Simulation summary

With GFN1-xTB (tight binding), we obtain for cubic diamond (carbon) a HV (empirical estimate) of 76.75 GPa, a polycrystalline longitudinal elastic wave velocity vl of 18.36 km/s, a transverse sound velocity vt of the polycrystalline aggregate of 11.91 km/s and an elastic-constant Debye temperature TD of 2195 K. As measured, it has a Knoop hardness of 103 GPa (diamond), a longitudinal speed of sound of 18.6 km/s (diamond), a transverse speed of sound of 12.31 km/s (cubic, 298 K, quasi-isotropic) and a Debye temperature of 2200 K (diamond, approximate value). With PET-OMAD-S (machine-learned potential), we obtain for ordered Sn0.5Si2.5N4 (F-43m) a HV (empirical estimate) of 28.43 GPa, a polycrystalline longitudinal elastic wave velocity vl of 10.45 km/s, a transverse sound velocity vt of the polycrystalline aggregate of 6.234 km/s and an elastic-constant Debye temperature TD of 984.4 K.